DFT results

| Formula | Space group | System | experimental value | Functional | Result |
|---|---|---|---|---|---|
| tetragonal intermetallic NiCu4Zn5 | #123 | - | - | PET-OMat-S (machine-learned potential) | lowest optical phonon frequency at Γ (imaginary shown as negative) 55.31 cm-1 |
| orthorhombic intermetallic AuAg3 | #65 | +1.2% shear strain between [010] and [100] | - | AM05 | calculated band gap 0.00 eV |
| 21R-silicon carbide | - | +1.5% uniaxial strain along [1-100] | unstrained SiC (alpha, wurtzite, P63mc): electron mass = 0.6 m_e (300 K) | GFN1-xTB (tight binding) | me* 0.57 m_0 |
| cubic HS | #225 | - | - | r2SCAN+rVV10 | cell volume per atom 9.6 A^3/atom |